{"compound": "CrGeAl2", "space_group": "I4/mmm, No. 139", "system": "at 5 GPa", "method": "BEEF-vdW", "near-Fermi-level density of states (DOS, window half-width ≈ 0.4 eV) [states/eV per atom]": 0.583, "max. atomic spin moment m_s [μB]": 1.882}
{"compound": "ZrBi2Ag2O4Se2", "space_group": "I4/mmm, No. 139", "method": "r²SCAN+D3(BJ)", "hole conductivity effective mass (directional harmonic mean) [m0]": 0.566}
{"compound": "ordered Cs0.5Na0.5Br", "space_group": "P4/nmm, No. 129", "system": "biaxially strained by -0.75% in the (001) plane", "method": "HSE06+BSE", "refractive index at 589 nm including excitonic effects": 1.833}
{"compound": "PbCO3", "space_group": "Pmmn, No. 59", "method": "LMBJ", "m_e* [m0]": 0.94}
{"compound": "Ta5S8", "space_group": "C2/m", "system": "+2.4% biaxial strain in the (100) plane, other dimensions held", "method": "r²SCAN+D3(BJ)", "near-Fermi-level density of states (DOS, window half-width ≈ 0.4 eV) [states/eV per atom]": 0.361, "energy difference ΔE with respect to the unstrained lattice [meV atom⁻¹]": 17.07, "average in-plane stress (tensile positive) [GPa]": 6.166}
{"compound": "Al8P7As", "space_group": "Fmm2", "method": "mBJ", "remark": "doubtful", "hole conductivity effective mass (directional harmonic mean) [m0]": 0.408}
{"compound": "InZn4Y", "space_group": "Cmmm, No. 65", "method": "rMS-RPBEl", "remark": "doubtful: it includes the strain energy of another functional's geometry", "ΔE_f [eV per atom]": -0.28}
{"compound": "GaInO3", "space_group": "C2/c, No. 15", "method": "PBEsol", "remark": "doubtful", "hole conductivity effective mass (directional harmonic mean) [m0]": 2.320}
{"compound": "InGaTe2", "space_group": "I222", "method": "PET-OMat-S (machine-learned potential)", "average volume per atom [Å³/atom]": 31.3}
{"compound": "SnCo2Fe", "space_group": "P4/mmm, No. 123", "system": "biaxially strained by -0.8% in the (001) plane", "method": "MACE-MPA-0 (machine-learned potential)", "energy difference ΔE with respect to the unstrained lattice [meV atom⁻¹]": 0.763, "average in-plane stress (tensile positive) [GPa]": -1.117}
{"compound": "Al3ScS4F4", "space_group": "P3m1, No. 156", "system": "constrained to the Al3GaS4F4 lattice", "method": "rVV10", "hole conductivity effective mass (directional harmonic mean) [m0]": 2.634, "Hill shear modulus [GPa]": 13.54, "VRH-averaged elastic modulus E [GPa]": 36.51, "elastic constant C11 [GPa]": 83.01, "elastic constant C12 [GPa]": 40.92}
{"compound": "TaBiCa2O6", "space_group": "C2/m, No. 12", "method": "PBEsol", "ΔE_f [eV per atom]": -2.63}